Calculated properties

YRuSn3 [I4mm], Sc substituting for Y, 1 in 5 by DFT-PBEsol → density of states within about 0.4 eV of the Fermi energy 0.422 states/eV per atom
Y₄As₃Sb [Cmmm], V_Y⁰ (next to 5 As and 1 Sb), 32 atoms/cell by DFT-PBEsol → density of states within about 0.4 eV of the Fermi energy 0.320 states/eV per atom
Ba₄Ge₂O [P2₁/m] by HSE12s → density of states within about 0.4 eV of the Fermi energy 0.247 states/eV per atom
TaSn2S3Se3 [P3m1] by rVV10 → density of states within about 0.4 eV of the Fermi energy 0.281 states/eV per atom